We ran r²SCAN on ScZn2 [P63/mmc] and found that its vibrational free energy (50 K) is 28 meV/atom, its vibrational free energy (100 K) is 24 meV/atom, its vibrational free energy (200 K) is 5 meV/atom, its vibrational free energy (298 K) is -26 meV/atom, its vibrational free energy (600 K) is -163 meV/atom and its vibrational free energy (1000 K) is -405 meV/atom.
We ran r2SCAN+U+rVV10 on Bi2FeO(SeO3)2Cl3 [P21/m] and found that its vibrational free energy (50 K) is 53 meV/atom, its vibrational free energy (100 K) is 50 meV/atom, its vibrational free energy (200 K) is 35 meV/atom, its vibrational free energy (298 K) is 12 meV/atom, its vibrational free energy (600 K) is -97 meV/atom and its vibrational free energy (1000 K) is -299 meV/atom.
We ran r2SCAN+rVV10 on ordered Cd0.8Zn0.2Se [R3m] and found that its vibrational free energy (50 K) is 22 meV/atom, its vibrational free energy (100 K) is 15 meV/atom, its vibrational free energy (200 K) is -12 meV/atom, its vibrational free energy (298 K) is -51 meV/atom, its vibrational free energy (600 K) is -213 meV/atom and its vibrational free energy (1000 K) is -488 meV/atom.
When CsSnF3 [Pnma] is calculated with r²SCAN, the vibrational free energy (50 K) is 30 meV/atom, the vibrational free energy (100 K) is 23 meV/atom, the vibrational free energy (200 K) is -1 meV/atom, the vibrational free energy (298 K) is -37 meV/atom, the vibrational free energy (600 K) is -187 meV/atom and the vibrational free energy (1000 K) is -446 meV/atom.
When BaGa2Se4 [Cccm] is calculated with r2SCAN+rVV10, the vibrational free energy (50 K) is 26 meV/atom, the vibrational free energy (100 K) is 20 meV/atom, the vibrational free energy (200 K) is -4 meV/atom, the vibrational free energy (298 K) is -39 meV/atom, the vibrational free energy (600 K) is -190 meV/atom and the vibrational free energy (1000 K) is -450 meV/atom.
When WC-type MoN [P-6m2] is calculated with r²SCAN, the vibrational free energy (50 K) is 60 meV/atom, the vibrational free energy (100 K) is 59 meV/atom, the vibrational free energy (200 K) is 51 meV/atom, the vibrational free energy (298 K) is 35 meV/atom, the vibrational free energy (600 K) is -52 meV/atom and the vibrational free energy (1000 K) is -224 meV/atom.
We ran r²SCAN on D03 Fe3Co [Fm-3m] and found that its vibrational free energy (50 K) is 43 meV/atom, its vibrational free energy (100 K) is 42 meV/atom, its vibrational free energy (200 K) is 31 meV/atom, its vibrational free energy (298 K) is 10 meV/atom, its vibrational free energy (600 K) is -94 meV/atom and its vibrational free energy (1000 K) is -291 meV/atom.
We ran r²SCAN on RuSbO4 [P21/c] and found that its vibrational free energy (50 K) is 74 meV/atom, its vibrational free energy (100 K) is 73 meV/atom, its vibrational free energy (200 K) is 67 meV/atom, its vibrational free energy (298 K) is 53 meV/atom, its vibrational free energy (600 K) is -22 meV/atom and its vibrational free energy (1000 K) is -176 meV/atom.
When TiGeSi [C2/c] is calculated with r²SCAN, the vibrational free energy (50 K) is 43 meV/atom, the vibrational free energy (100 K) is 41 meV/atom, the vibrational free energy (200 K) is 29 meV/atom, the vibrational free energy (298 K) is 7 meV/atom, the vibrational free energy (600 K) is -100 meV/atom and the vibrational free energy (1000 K) is -302 meV/atom.
When CuAuSn [I4/mmm] is calculated with r²SCAN, the vibrational free energy (50 K) is 17 meV/atom, the vibrational free energy (100 K) is 9 meV/atom, the vibrational free energy (200 K) is -21 meV/atom, the vibrational free energy (298 K) is -64 meV/atom, the vibrational free energy (600 K) is -238 meV/atom and the vibrational free energy (1000 K) is -529 meV/atom.
We ran r2SCAN+U+rVV10 on Cs3MnCl5 [I4/mcm] and found that its vibrational free energy (50 K) is 19 meV/atom, its vibrational free energy (100 K) is 10 meV/atom, its vibrational free energy (200 K) is -22 meV/atom, its vibrational free energy (298 K) is -65 meV/atom, its vibrational free energy (600 K) is -241 meV/atom and its vibrational free energy (1000 K) is -534 meV/atom.
We ran r²SCAN on BaMn2O4(O2)2 [Fddd] and found that its vibrational free energy (50 K) is 73 meV/atom, its vibrational free energy (100 K) is 71 meV/atom, its vibrational free energy (200 K) is 61 meV/atom, its vibrational free energy (298 K) is 43 meV/atom, its vibrational free energy (600 K) is -44 meV/atom and its vibrational free energy (1000 K) is -214 meV/atom.
We ran r²SCAN on TiAuAl [F-43m] and found that its vibrational free energy (50 K) is 38 meV/atom, its vibrational free energy (100 K) is 36 meV/atom, its vibrational free energy (200 K) is 21 meV/atom, its vibrational free energy (298 K) is -5 meV/atom, its vibrational free energy (600 K) is -123 meV/atom and its vibrational free energy (1000 K) is -340 meV/atom.
We ran r2SCAN+rVV10 on Cs5TlCl6 [C2/m] and found that its vibrational free energy (50 K) is 12 meV/atom, its vibrational free energy (100 K) is 2 meV/atom, its vibrational free energy (200 K) is -35 meV/atom, its vibrational free energy (298 K) is -84 meV/atom, its vibrational free energy (600 K) is -279 meV/atom and its vibrational free energy (1000 K) is -597 meV/atom.
When BaCaMgP2 [Cmc21] is calculated with r2SCAN+rVV10, the vibrational free energy (50 K) is 35 meV/atom, the vibrational free energy (100 K) is 32 meV/atom, the vibrational free energy (200 K) is 15 meV/atom, the vibrational free energy (298 K) is -13 meV/atom, the vibrational free energy (600 K) is -139 meV/atom and the vibrational free energy (1000 K) is -366 meV/atom.
When LaSc3S6 [P21/m] is calculated with r²SCAN, the vibrational free energy (50 K) is 39 meV/atom, the vibrational free energy (100 K) is 37 meV/atom, the vibrational free energy (200 K) is 23 meV/atom, the vibrational free energy (298 K) is -1 meV/atom, the vibrational free energy (600 K) is -115 meV/atom and the vibrational free energy (1000 K) is -327 meV/atom.
When SrHo2S4 [Pnma] is calculated with r²SCAN, the vibrational free energy (50 K) is 32 meV/atom, the vibrational free energy (100 K) is 28 meV/atom, the vibrational free energy (200 K) is 10 meV/atom, the vibrational free energy (298 K) is -20 meV/atom, the vibrational free energy (600 K) is -152 meV/atom and the vibrational free energy (1000 K) is -388 meV/atom.
When K2NaCo(NO2)6 [Fm-3] is calculated with r2SCAN+U, the vibrational free energy (50 K) is 94 meV/atom, the vibrational free energy (100 K) is 91 meV/atom, the vibrational free energy (200 K) is 80 meV/atom, the vibrational free energy (298 K) is 61 meV/atom, the vibrational free energy (600 K) is -29 meV/atom and the vibrational free energy (1000 K) is -197 meV/atom.
When Gd2NCl3 [Pbcn] is calculated with r²SCAN, the vibrational free energy (50 K) is 36 meV/atom, the vibrational free energy (100 K) is 32 meV/atom, the vibrational free energy (200 K) is 13 meV/atom, the vibrational free energy (298 K) is -16 meV/atom, the vibrational free energy (600 K) is -147 meV/atom and the vibrational free energy (1000 K) is -380 meV/atom.
When NbSe2Br2 [C2/m] is calculated with r2SCAN+rVV10, the vibrational free energy (50 K) is 29 meV/atom, the vibrational free energy (100 K) is 24 meV/atom, the vibrational free energy (200 K) is 2 meV/atom, the vibrational free energy (298 K) is -30 meV/atom, the vibrational free energy (600 K) is -172 meV/atom and the vibrational free energy (1000 K) is -421 meV/atom.
We ran r2SCAN+rVV10 on (NH4)2SrFe(CN)6·2H2O [C2/c] and found that its vibrational free energy (50 K) is 187 meV/atom, its vibrational free energy (100 K) is 185 meV/atom, its vibrational free energy (200 K) is 177 meV/atom, its vibrational free energy (298 K) is 163 meV/atom, its vibrational free energy (600 K) is 95 meV/atom and its vibrational free energy (1000 K) is -36 meV/atom.
We ran r²SCAN on Na2SnF6 [P42/mnm] and found that its vibrational free energy (50 K) is 49 meV/atom, its vibrational free energy (100 K) is 46 meV/atom, its vibrational free energy (200 K) is 32 meV/atom, its vibrational free energy (298 K) is 9 meV/atom, its vibrational free energy (600 K) is -101 meV/atom and its vibrational free energy (1000 K) is -304 meV/atom.
When Sr2ScAlO5 [Cmc21] is calculated with r²SCAN, the vibrational free energy (50 K) is 64 meV/atom, the vibrational free energy (100 K) is 63 meV/atom, the vibrational free energy (200 K) is 54 meV/atom, the vibrational free energy (298 K) is 37 meV/atom, the vibrational free energy (600 K) is -50 meV/atom and the vibrational free energy (1000 K) is -222 meV/atom.
When RbBi(SCN)4 [P21212] is calculated with r²SCAN, the vibrational free energy (50 K) is 82 meV/atom, the vibrational free energy (100 K) is 78 meV/atom, the vibrational free energy (200 K) is 61 meV/atom, the vibrational free energy (298 K) is 35 meV/atom, the vibrational free energy (600 K) is -77 meV/atom and the vibrational free energy (1000 K) is -278 meV/atom.